With r²SCAN+rVV10, we obtain for Li(NH3)BH4 in Pnma a mean Bader charge (Li) of 0.90 e, a mean Bader charge (B) of 1.79 e, a mean Bader charge (N) of -1.21 e and a mean Bader charge (H) of -0.21 e.
Calculations on Mn3Pt in P63/mmc with r²SCAN yield a shear modulus of 65.9 GPa, a Young's modulus of 167 GPa, a Poisson ratio of 0.27, a density of 10.3 g/cm³, a hydrostatic bulk modulus of 120 GPa and a universal anisotropy index of 0.27. As measured, Mn3Pt (Pm-3m) has a bulk modulus of 111 GPa.
With HSE, we obtain for K2RhOs3O12 in R-3m a sizes of the largest moments within atomic spheres (Os) of 0.73 μB.
Calculations on Ba2AgIrO6 in Fm-3m with r²SCAN yield a sizes of spin moments (with spin-orbit coupling, Ag) of 0.36 μB, a sizes of spin moments (with spin-orbit coupling, Ir) of 0.98 μB, a sizes of spin moments (with spin-orbit coupling, O) of 0.22 μB and a net spin moment (with spin-orbit coupling) of 3.27 μB per formula unit.
With r²SCAN, we obtain for the Sc-Zr compound Sc2Zr in R32, #155 a site moments (Zr) of -0.15 μB.
Calculations on the Cu-Au-Ga compound Cu3Au4Ga2 in C2/m, #12 with r²SCAN yield a unscreened plasma energy of free electrons of 7.74 eV, a least unscreened plasma energy over polarisations of 7.03 eV, a plasmonic quality −ε1/ε2 at 633 nm of 1.3, a sunlight absorbed by an opaque piece of 23 %, a daylight through a 10 nm film of 37 % and a width of hyperbolic range of 0.00 eV.
With r²SCAN, we obtain for the Sc-Zr-Pd compound Sc5ZrPd4 in P4/mmm, #123 an absorption of a small sphere in water (400 to 700 nm) of 30 μm²/μm³ and an absorption of a small sphere in water (700 to 1350 nm) of 5.5 μm²/μm³.
With r²SCAN, we obtain for the La-Ta-Ir compound La2TaIr3 in R-3m, #166 a reflectance (450 nm) of 52 %, a reflectance (550 nm) of 53 %, a reflectance (633 nm) of 52 % and a reflectance (650 nm) of 52 %.